Simulation summary

CrMoO6 (P2_1/m) / rev-vdW-DF2 / mean Mo–neighbor distance (4 nearest neighbors) 1.819 Å